Q: What does HSE06@PBE give for ordered CdSn0.5Ge0.5O3 (space group R3, No. 146) (+0.5% biaxial strain in the (0001) plane)?
A: The computed electronic band gap is 2.03 eV.